First-principles data

MgHfZn3 (Cmcm, orthorhombic)
functional: DFT (r2SCAN)
5d-projected electron count per Hf site in the occupied bands: 3.8
occupied Hf 5d band centre relative to EF: -2.08 eV
3d-projected electron count per Zn site in the occupied bands: 9.9
occupied Zn 3d band centre relative to EF: -7.53 eV